Calculated properties

formula  space group  method  result
Sr2CuO2ICl  No. 107  r2SCAN+rVV10 shifted to the HSE06 gap  index of refraction at 589 nm for light polarized perpendicular to the c-axis 2.43; refractive index along the c axis at 589 nm 1.96
CsCmTe2  No. 194  r2SCAN+rVV10 shifted to the HSE06 gap  index of refraction at 589 nm for light polarized perpendicular to the c-axis 3.03; refractive index along the c axis at 589 nm 2.68
C12H14N2O3S  No. 2  r2SCAN+rVV10 shifted to the HSE06 gap  index of refraction at 23° to the a-axis for a wavelength of 589 nm 1.57; refractive index (589 nm, 38° from c) 1.81; refractive index at 589 nm for light polarized at 43° to b 1.93
AgZnVO4  I-4  r2SCAN shifted to the HSE06 gap  index of refraction at 589 nm for light polarized perpendicular to the c-axis 2.03; refractive index along the c axis at 589 nm 2.07
Cs2Tl2ZnF6  C2/m  r2SCAN shifted to the HSE06 gap  refractive index along a* (λ = 589 nm) 1.65; nb(589 nm) 1.66; refractive index along the c axis at 589 nm 1.67
RbNaZnS2  No. 15  r2SCAN+rVV10 shifted to the HSE06 gap  refractive index along a* (λ = 589 nm) 2.01; nb(589 nm) 2.01; refractive index along the c axis at 589 nm 2.10
Tl3CeBi3S8  No. 166  r2SCAN+rVV10 shifted to the HSE06 gap  index of refraction at 589 nm for light polarized perpendicular to the c-axis 3.59; refractive index along the c axis at 589 nm 3.51
BaCeN2  No. 194  r2SCAN shifted to the HSE06 gap  index of refraction at 589 nm for light polarized perpendicular to the c-axis 3.69; refractive index along the c axis at 589 nm 3.85
SrCdCoF6  No. 163  r2SCAN+U shifted to the HSE06 gap  index of refraction at 589 nm for light polarized perpendicular to the c-axis 1.50; refractive index along the c axis at 589 nm 1.48
RbGeCl2F  No. 11  r2SCAN+rVV10 shifted to the HSE06 gap  n (E ∥ a, λ = 589 nm) 1.59; refractive index at 589 nm normal to the ab plane 1.74; nb(589 nm) 1.76
Rb2VO3  Cmcm  r2SCAN+U shifted to the HSE06 gap  n (E ∥ a, λ = 589 nm) 1.79; nb(589 nm) 1.88; refractive index along the c axis at 589 nm 1.92
LiPuCl5  C2/c  r2SCAN+rVV10 shifted to the HSE06 gap  refractive index n for 589 nm light polarised almost normal to the a–b plane 1.83; nb(589 nm) 1.84; index of refraction at 10° to the a-axis for a wavelength of 589 nm 1.92
RbSrSbS4  No. 11  r2SCAN+rVV10 shifted to the HSE06 gap  refractive index (589 nm, 33° from c) 2.14; nb(589 nm) 2.19; index of refraction at 15° to the a-axis for a wavelength of 589 nm 2.20
Ca2ScGaS5  No. 36  r2SCAN shifted to the HSE06 gap  n (E ∥ a, λ = 589 nm) 2.53; nb(589 nm) 2.47; refractive index along the c axis at 589 nm 2.51
HgZnI2  Cmme  r2SCAN+rVV10 shifted to the HSE06 gap  n (E ∥ a, λ = 589 nm) 2.37; nb(589 nm) 2.32; refractive index along the c axis at 589 nm 2.31
Yb4Mg3H14  P-62m  r2SCAN shifted to the HSE06 gap + SOC  index of refraction at 589 nm for light polarized perpendicular to the c-axis 3.83; refractive index along the c axis at 589 nm 4.01